Ag6AuSc5Se12O48 (C2/m) / r2SCAN meta-GGA / density 4.37 g cm⁻³ / decomposition energy (negative if stable) 29 meV/atom / cohesive energy per atom 4.02 eV atom⁻¹
RuWV6 (P4/mmm) / r2SCAN meta-GGA / E_form -0.2 eV atom⁻¹
ZnLiI3 (P1) / r2SCAN+rVV10 / E_form -0.9 eV atom⁻¹
LuTeBr (Pmmn) / HSE06 hybrid DFT / cell volume per atom 37 Å³/atom
GaScS3 (Pnma) / r2SCAN meta-GGA / E_form -1.5 eV atom⁻¹
Bi16Lu15TlO48 (R3) / r2SCANh / calculated energy band gap 3.8 eV
Cs2La4Y2Ge5Se7 (P1) / DFT (PBEsol) / magnetic moment per atom 0.0 μB per atom
LaBiAl2O6 (Cmc21) / DD-RSH-CAM with spin-orbit coupling / calculated energy band gap 4.7 eV
Nb6As5S4 (P-62m), (0001) surface / r2SCAN meta-GGA / work function φ 5.6 eV
TcTiSi (Pnma) / r2SCAN meta-GGA / magnetic moment per atom 0.0 μB per atom
ZrSc2N2(0001) surface (P-3m1) / r2SCAN+rVV10 / work function φ 4.6 eV
TiO2 (P321) / r2SCAN meta-GGA / magnetic moment per atom 0.0 μB per atom
SnZr2O2 (I4/mmm) / DFT (PBEsol) / density 7.53 g cm⁻³ / decomposition energy (negative if stable) 256 meV/atom / density of states at the Fermi level 0.74 per eV per atom
BiCu16Hg8Si7Te31I (Cm) / HSEsol / magnetic moment per atom 0.0 μB per atom
Ir8Ni12FeRe2B6(111) surface (Fm-3m) / r2SCAN meta-GGA / adsorption energy of the undissociated H2O molecule with the r²SCAN meta-GGA -0.66 eV
ZnCdK2P2(010) surface (Pmmn) / r2SCAN meta-GGA / specific surface energy 0.4 J m-2
Ga2Ni3Ge(10-13) surface (P6/mmm), no spin / r2SCAN meta-GGA / specific surface energy 1.4 J m-2
V2Si4O13 (C2) / r2SCAN+U / G 24 GPa / tensile modulus 58 GPa
AlTa2ScB4(11-20) surface (P6_3/mmc) / r2SCAN meta-GGA / work function φ 3.9 eV
IrNiSi4 (P4/mmm) / r2SCAN meta-GGA / cell volume per atom 14 Å³/atom
K3Hf4Ta2N9 (C2/m) / r2SCAN meta-GGA / cell volume per atom 13 Å³/atom
ThFe2Si (Cmcm) / r2SCAN+rVV10 (remark: the magnetic order is undecided) / magnetic moment per atom 0.0 μB per atom
SnICl (Pnma) / HSE06+D3 / E_form -0.9 eV atom⁻¹
Ir3CoTc6 (P2_1/m) / r2SCAN meta-GGA / density 14.77 g cm⁻³ / cohesive energy per atom 6.58 eV atom⁻¹ / density of states at the Fermi level 0.605 per eV per atom